Computed values

At the DFT-PBEsol level, cesium tetrabromoaluminate(100) [Pnma] (t_film = 12.6 Å) shows a surface energy per unit area of 0.09 J m⁻². According to DFT-PBE, Na2LiSbO4 [P-6m2] (remark: doubtful: it includes the strain energy of another functional's geometry) has a formation energy per atom of -1.32 eV atom⁻¹.